Simulation summary

When the reaction O-H* + TiI4 → O-TiI3* + HI (first ligand exchange) on (101)-oriented alpha-cristobalite SiO2 with a silanol number of 4.9 OH/nm2 (all single silanols) (simulation cell of area 1.63 nm²) is calculated with transition-state theory on HSE06-D3(BJ)//r²SCAN+rVV10 (remark: r2SCAN+rVV10 missed its lab check on barriers), the lg(r/s⁻¹) per vacant site for reaction from the gas phase at 100 °C and 1 Torr is 3.8, the lg(r/s⁻¹) per vacant site for reaction from the gas phase at 200 °C and 1 Torr is 2.8, the lg(r/s⁻¹) per vacant site for reaction from the gas phase at 300 °C and 1 Torr is 2.1, the lg(r/s⁻¹) per vacant site for reaction from the gas phase at 400 °C and 1 Torr is 1.7, the log10 of the rate constant (s⁻¹) for reaction from the adsorbed state at 100 °C is 4.3 and the log10 of the rate constant (s⁻¹) for reaction from the adsorbed state at 200 °C is 6.0. When the reaction SiCl2(g) + Cl* → SiCl3* (insertion in a surface bond) at a surface Si atom on Cl-covered Si(001)-2×1, strained by +3.0% in its plane (2.51 nm² cell) is calculated with transition-state theory on ωB97M-V//r²SCAN+rVV10 with a CCSD(T) cluster correction (remark: not checked against measurements), the log rate (base 10, s⁻¹ per free site) with the gas at 1 Torr as the initial state, at 400 °C is -0.9, the log rate (base 10, s⁻¹ per free site) with the gas at 1 Torr as the initial state, at 600 °C is -0.4, the log rate (base 10, s⁻¹ per free site) with the gas at 1 Torr as the initial state, at 800 °C is 0.0, the log rate (base 10, s⁻¹ per free site) with the gas at 1 Torr as the initial state, at 1000 °C is 0.3, the log10 of the rate constant in s⁻¹ from the adsorbed state at 400 °C is 8.0 and the log10 of the rate constant in s⁻¹ from the adsorbed state at 600 °C is 8.8.